ZrO2(-111) (monoclinic, clean surface), surface O atom (bonded to 2 Zr, and to Si of the adsorbate; 0.2 Å above the adsorbate-free surface's top heavy atom) beside reacted SiCl4 (split into Cl3Si (on O and Zr) and Cl (on Zr)), surface coverage 0.75 nm⁻² by r2SCAN+rVV10 (remark: other products may be lower) → shortest bond length O-Zr 2.22 Å, longest bond length O-Zr 2.30 Å, bond length O-Si (to the adsorbate) 1.59 Å